{"compound": "Ti2TaNbCu8", "space_group": "C2/m, No. 12", "method": "HSE06", "calculated bandgap energy [eV]": 0.00}